Computed values

Ga1 N1, Ta at an interstitial site (Ta_i), q = +3 by GGA-PBEsol (remark: rough, as a distortion around the defect is nearly unstable) -> on-site force constant of Ta (softest direction) 15.7 eV/Å², on-site force constant of Ta (intermediate direction) 31.0 eV/Å², on-site force constant of Ta (stiffest direction) 42.3 eV/Å²
wurtzite InN (P63mc), Ta on In's site, charge +2 by r²SCAN -> on-site force constant of Ta (softest direction) 33.4 eV/Å², on-site force constant of Ta (intermediate direction) 34.9 eV/Å², on-site force constant of Ta (stiffest direction) 34.9 eV/Å²